DFT results

* K2BaAm2O7 [I4/mmm]: DFT-HSE06 calculated band gap 2.90 eV